First-principles data

Compound & Symmetry & Case & Method & Remark & Result \\
\hline
Ga$_7$AlTe$_2$Se$_6$ & P3m1, #156 & +1% uniaxial strain along [1-100] & rev-vdW-DF2 & - & electron effective mass 0.09 mₑ \\
Li$_9$BiSb$_2$ & Immm, #71 & +1.5% biaxial strain in the (001) plane & GW (G0W0@r2SCAN) & - & calculated smallest direct gap 1.320 eV \\
Hf$_2$Ta$_3$Si$_4$ & P2$_1$/c, #14 & - & PET-OMat-S (machine-learned potential) & without LO-TO splitting & top zone-centre optical mode 450 1/cm \\
SrCa$_3$Ni$_4$ & P3m1, #156 & - & r2SCAN+rVV10 & - & mean density of states in a window of roughly ±0.2 eV centred on E$_F$ 0.647 states/eV per atom; spin polarization near the Fermi level 17.65 %; highest spin moment of any atom 0.185 Bohr magnetons \\
MgPb$_2$Sn$_2$Te$_5$ & R3m, #160 & - & PET-OMAD-S (machine-learned potential) & - & incompressibility 41 GPa \\
CrRuFeAl & F$\bar{4}$3m, #216 & - & DFT-PBEsol & - & magnetic moment per atom 0.2 μB per atom \\
Mg$_3$P$_2$O$_8$ & Cmce, #64 & -2% biaxial strain in the (001) plane & SG4 & - & calculated smallest direct gap 5.709 eV \\
MnRuZn$_4$ & Immm, #71 & - & optB88-vdW & not the ground state & magnetic moment per atom 0.6 μB per atom \\
Al$_8$SiCN$_4$S$_2$ & Amm2, #38 & -1.5% uniaxial strain along [100] & DFT-PBEsol & - & mean density of states in a window of roughly ±0.4 eV centred on E$_F$ 0.145 states/eV per atom; strain energy per atom 1.883 meV per atom; longitudinal stress in uniaxial tension (+) or compression (−) -2.341 GPa \\
W$_5$S$_6$ & P$\bar{3}$1c, #163 & - & DFT-PBEsol & - & calculated band gap 0.0 eV \\
Mn$_2$C & Pnnm, #58 & spins parallel & DFT (LDA) & - & magnetic moment per atom 0.0 μB per atom \\
PdAuIn$_2$ & P$\bar{3}$m1, #164 & - & PBEsol+DMFT & - & calculated band gap 0.0 eV \\
Al$_3$B$_5$P$_5$As$_3$ & P3m1, #156 & - & mBEEF & - & ΔH$_f$ -0.2 eV/atom \\
K2SnF6 & P-31m & - & HSE12s & - & calculated smallest direct gap 8.463 eV \\
LaCo$_{12}$ & I4/mmm, #139 & - & DFT-HSE06 & doubtful: it includes the strain energy of another functional's geometry & ΔH$_f$ -0.1 eV/atom \\
PbNb6O16 & Amm2 & - & HISS & - & calculated band gap 3.6 eV \\
ZrPt$_5$Ag$_2$ & I4/mmm, #139 & - & DFT-r2SCAN & - & density 16.35 g/cm3; mean nearest-neighbour distance 2.816 Å; lattice constant a 4.039 Å; cell length c 15.97 Å; avg. NN distance at the Ag site (12 neighbors) 2.870 Å \\
W$_3$MoSe$_4$Te$_4$ & Cm, #8 & +1% uniaxial strain along [100] & r2SCAN+D3(BJ) & doubtful & electron effective mass 0.52 mₑ \\
Y2H2BrI3 & P-3m1 & P-3m1 order with 5% unlike pairs & HSE06+D3 & - & energy relative to the P3m1 ordering with 20% unlike pairs -0.053 meV per atom \\
NiPtF6 & R-3 & - & HISS & - & electron effective mass 3.26 mₑ \\
KS & P-62m & - & DFT-HSE06 & - & calculated smallest direct gap 2.985 eV \\
C$_6$H$_9$InF$_3$NO & P2$_1$/c, #14 & - & optPBE-vdW & doubtful & electron effective mass 6.69 mₑ \\
IrCo$_4$Ni$_2$ & R3m, #160 & -3% biaxial strain in the (0001) plane & PET-OMat-S (machine-learned potential) & - & strain energy per atom 33.60 meV per atom; ⟨σ$_∥$⟩ (tension positive) -16.61 GPa \\
TiRuRhB & F$\bar{4}$3m, #216 & - & PET-OMat-S (machine-learned potential) & - & ΔH$_f$ -0.3 eV/atom \\